formula & symmetry & system & functional & remark & spin-up minus spin-down electron count in the atom's Voronoi cell [electrons] \\
\hline
alpha-quartz silicon dioxide & P3₂21, #154 & N-As pair (N_O–As_Si), charge -1, spin 1/2, about C1 symmetry, nucleus: Si with 4 O at 1.60 to 1.63 Å, 3.08 Å from the atom with the most spin & PBEsol on HSE06 geometries & this charge is never the stable one & 0.004 \\
monoclinic HfO2 & P21/c & interstitial N next to interstitial N, charge +1, spin 1/2, about C1 symmetry, nucleus: O with 3 Hf at 2.04 to 2.12 Å, 2.53 Å from the atom with the most spin & r2SCAN on HSE06 geometries & this charge is never the stable one & 0.028 \\